First-principles data

At the r²SCAN level, Sr2Pb in Pnma shows a density ρ of 5.41 g/cc, a decomposition energy ΔEd (compound minus competing phases) of -77 meV atom⁻¹ and a crystal binding energy relative to isolated atoms of 2.85 eV/atom.